Simulation summary

orthorhombic Ni3VMg2Sb3 in No. 44
functional: r2SCAN
volume per atom: 17.5 Å³ per atom

cubic NiK2Cl6 in No. 225
functional: PBE
volume per atom: 26.2 Å³ per atom